First-principles data

Calculations on AlGaN2 (0001) covered by VNi3 with r2SCAN yield an interfacial energy of 2.22 J/m².

Calculations on 6H-SiC (0001) covered by Hf2Pd with r2SCAN yield an interfacial energy of 1.25 J/m².